formula	space group	method	calculated band gap [eV]
Al2BN2Sb	P3m1, #156	optB88-vdW	0.00
Ti2CoPd3Ge3	Amm2, #38	PBEsol	0.00